| Crystal | Case | Functional | Result |
|---|---|---|---|
| the reaction Zn(C2H5)(acac)* → Zn(acac)* + C2H5* on Ir(111) | acac: acetylacetonate | rev-vdW-DF2 | r(Zn···C) of the scissile bond in the transition structure 2.90 Å; ν$_{imag}$ of the transition state (magnitude, slab frozen) 34 cm⁻¹; net Bader charge on the adsorbate in the activated complex 0.35 e; ZPE correction to E$_{a}$,fwd -0.02 eV |
| Zn(C$_{2}$H$_{5}$) + H → Zn + C$_{2}$H$_{6}$ (all species adsorbed on Ru(0001)) | - | rev-vdW-DF2 | r(Zn···C) of the scissile bond in the transition structure 2.20 Å; forming C-H bond distance at the TS 1.63 Å; ν$_{imag}$ of the transition state (magnitude, slab frozen) 1140 cm⁻¹; net Bader charge on the adsorbate in the activated complex 0.23 e; ZPE correction to E$_{a}$,fwd -0.08 eV |